First-principles data

- near-interface V_O–H defect in the a-SiO₂/β-Ga₂O₃(2̄01) stack, 1.0 Å deep, β-Ga₂O₃ side of interface 1: DFT-r2SCAN (remark: one site in one model; not checked against measurements) dissociation energy for release of a free H atom, defect charge q = 0 in both initial and final states 1.78 eV
- a-Al-Sn-Zn-O (Al:Sn:Zn = 1:2:4) containing an H_i defect, average over sites, Fermi energy at the conduction band bottom, with respect to ½H₂: HISS (remark: a learned potential made the glass; not checked against measurements) E_f (q = +1) -0.20 eV, formation energy in charge state -1 (hydride configurations only for charge -1) 0.36 eV